Computed values

When N on O's site in amorphous InGaZnO4 (at an O site originally bonded to Ga at 1.89 Å, Zn at 1.95 Å, In at 2.12 Å) is calculated with r2SCAN meta-GGA (remark: a learned potential made the glass; not checked against measurements, and a related check on crystals missed; one site in one model), the ΔE$_{rxn}$ of O vacancy filling (½N$_{2}$ reference, charge 0 → -1, E$_{F}$ = E$_{C}$, negative when favored) is -0.07 eV and the ΔE$_{rxn}$ of O vacancy filling (½N$_{2}$ reference, charge +2 → -1, E$_{F}$ = E$_{C}$, negative when favored) is 0.27 eV.